Calculated properties

compound; space group; functional; G_VRH [GPa]; Young's modulus (Voigt–Reuss–Hill average) [GPa]; elastic stiffness coefficient c11 [GPa]; elastic stiffness coefficient c12 [GPa]; elastic stiffness coefficient c13 [GPa]
ordered Ge1.5Si1.5N4; R3; GGA-PBE; 122.1; 308.6; 410.6; 133.5; 104.9